With r2SCAN, we obtain for TmCu3S3 (space group R-3) (remark: 4f levels left out) a calculated E_gap of 1.69 eV.

With r2SCAN, we obtain for intermetallic SrMgPt2In (space group I-4m2) an unscreened Drude plasma frequency ħω_p of 5.25 eV, a smallest principal value of unscreened ħω_p of 4.98 eV, a lowest volume plasmon energy Ep of 6.65 eV, a plasmonic FOM (−Re ε/Im ε) at 633 nm of 0.27, a solar absorptance at zero transmittance of 39 % and a visible light transmittance of a 10 nm film of 39 %.

Calculations on intermetallic Sc3Cu2Ag3 (space group P-62m) with r2SCAN yield an ε2 at 0.5 eV excluding the intraband (Drude) term of 79, an ε2 at 0.75 eV excluding the intraband (Drude) term of 62, an ε2 at 1 eV excluding the intraband (Drude) term of 46, an ε2 at 1.25 eV excluding the intraband (Drude) term of 23, an ε2 at 1.5 eV excluding the intraband (Drude) term of 14 and an ε2 at 2 eV excluding the intraband (Drude) term of 17.

Calculations on the Mössbauer hyperfine parameters of 119Sn in intermetallic SrGa4Sn2 (space group C2/c) with r2SCAN yield a Sn Mössbauer shift δ (w.r.t. CaSnO3 or SnO2) of 2.34 mm/s, a quadrupole splitting (QS) at the Sn site of 1.45 mm/s, a principal EFG component Vzz at the Sn site of -17.3 ×10²¹ V/m² and a ηQ(Sn) of 0.19.

With r2SCAN+rVV10, we obtain for palladium gold telluride (PdAu2Te6) (space group P-31m) a formation energy from the elements of -0.16 eV per atom.

Calculations on intermetallic Ca2IrIn3 (space group P6_3/mmc) with r2SCAN yield a N(EF) with SOC of 0.43 per eV per atom.

With r2SCAN, we obtain for intermetallic Ba2Ir3ZnSn4 (space group P-4m2) a ⟨V_Bader⟩(Ba) of 25.2 Å^3, a ⟨V_Bader⟩(Ir) of 27.3 Å^3, a ⟨V_Bader⟩(Zn) of 17.7 Å^3 and a ⟨V_Bader⟩(Sn) of 22.1 Å^3.

With r2SCAN, we obtain for erbium iron phosphide (Er2Fe12P7) (space group Pm) a formation energy from the elements of -0.57 eV per atom.

Calculations on intermetallic ScNiPt4Ga2 (space group P4/mmm) with r2SCAN yield a bandgap calculated with spin–orbit coupling (SOC) of 0.00 eV.

Calculations on tungstic oxide (WO3) (space group Pbcm) with r2SCAN yield a m*_DOS (electrons) of 1.0 m_e, an effective density of states in the conduction band at room temperature of 2.7e+19 cm^-3, an E_CB2 − E_CB1 of 0.14 eV, a mh of 1.6 m_e, a hole density-of-states effective mass of 4.7 m_e and a NV (300 K) of 2.6e+20 cm^-3.

Calculations on scandium nickel arsenide (Sc5Ni2As) (space group I4/mcm) with r2SCAN yield a real part ε1 of the complex permittivity for 633 nm light of -2.4 and an imaginary part of the relative permittivity at 633 nm of 15.

With r2SCAN, we obtain for intermetallic Fe2Ni2Cu (space group C2/m) a CIELAB lightness of 82, a CIE a* of -1, a b* value of 1 and a CIELAB chroma of 1.

With r2SCAN, we obtain for titanium palladium antimonide (Ti2PdSb) (space group P4/mmm) a magnitude of the Ti spin magnetic moment with spin-orbit coupling of 0.84 μB.

With r2SCAN+rVV10, we obtain for C28H28CuN2O8 (space group P-1) an energy separation between the spin-up and spin-down valence band maxima of 0.00 eV and a fully spin-polarised energy range at the bottom of the conduction band of 1.11 eV.

Calculations on strontium calcium zinc silicide (SrCaZn2Si2) (space group P-3m1) with r2SCAN (remark: metallic, and in good metals electrons carry most of the heat) yield a ratio of bulk modulus to shear modulus of 1.25, a P-wave velocity VP of 5.53 km s⁻¹, a transverse speed of sound of 3.45 km s⁻¹, an average speed of sound of 3.80 km s⁻¹, a Debye temp. of 401 K and an amorphous limit of the lattice thermal conductivity of 0.87 W/mK.

Calculations on bismuth magnesium oxide (BiMg2O4) (space group C2/m) with r2SCAN yield a small-sphere absorption in water over the 400–700 nm range of 4.9 μm²/μm³ and a small-sphere absorption in water over the 700–1350 nm range of 7.5 μm²/μm³.